* clean (101)-oriented anatase-type TiO2 surface, surface Ti atom (bonded to 5 O, and to O of the adsorbate; 0.7 Å below the adsorbate-free surface's top heavy atom) beside intact adsorbed SiMe3(OMe), 0.86 nm⁻² coverage: r2SCAN on r2SCAN+rVV10 geometries ground-state Bader charge of Ti 2.31 e